Computed values

Task: estimate the r2SCAN ΔSCF on r2SCAN+rVV10 geometries result for a surface Al atom (bonded to 5 O, and to Br of the adsorbate; 0.1 Å below the adsorbate-free surface's top heavy atom) beside reacted HBr (split into Br (on Al) and H (on O)) on bare α-Al2O3(1-102) (coverage 0.82 per nm²) (remark: its lab check passed, but had no case like this; its calibration, in a metal, may not carry over; other products may be lower).
Answer: Al 2p3/2 BE (vs. E_vac of the adsorbate-free surface, one-point calibration to experiment) 79.21 eV

Task: estimate the HSE06 ΔSCF on r2SCAN+rVV10 geometries result for an Al atom (in C3H11AlNO3; bonded to H, O and N, and to O of the surface) of the adsorbed product of the step O-AlH2(NMe3)* + O3 → O-AlH(NMe3)(OOOH)* (earlier: AlH3(NMe3) binds at O-H and loses H as H2) on OH-terminated α-cristobalite SiO2(101) bearing 4.9 single Si–OH groups per square nanometer (at a coverage of 0.61/nm²) (remark: its lab check passed, but had no case like this; its calibration, in a metal, may not carry over; the product may have lower forms).
Answer: Al 2p3/2 BE (vs. E_vac of the adsorbate-free surface, one-point calibration to experiment) 79.98 eV

Q: What does RPBE ΔSCF on r2SCAN+rVV10 geometries give for a surface Al atom (bonded to 6 Al, and to Cl and Ta of the adsorbate; 0.4 Å above the adsorbate-free surface's top heavy atom) beside intact adsorbed TaCl5 on bare Al(111) (coverage 0.91 per nm²) (remark: its lab check passed, but had no case like this)?
A: The Al 2p3/2 binding energy (referenced to the Fermi level, calibrated to one measured line) is 73.17 eV and the Al 2p3/2 chemical shift referenced to the substrate's own Al 2p3/2 line is 0.53 eV.

Task: estimate the r2SCAN ΔSCF on r2SCAN+rVV10 geometries result for an Al atom (in C2H6Al; bonded to 2 C, and to 2 O of the surface) of the adsorbed product of the step AlMe3 → AlMe2* + Me* on bare rutile TiO2(110) (coverage 0.87 per nm²) (remark: its lab check passed, but had no case like this; its calibration, in a metal, may not carry over; the product may have lower forms).
Answer: Al 2p3/2 BE (vs. E_vac of the adsorbate-free surface, one-point calibration to experiment) 78.50 eV